Calculated properties

PBEsol at r2SCAN's lattice gives a vacancy of As next to interstitial H in zinc-blende GaAs (F-43m) (charge 0, Cs symmetry) (remark: the cell may be too small) a length of the H–Ga bond at the defect center in a supercell of 64 lattice sites with single-k-point sampling of 1.580 Å.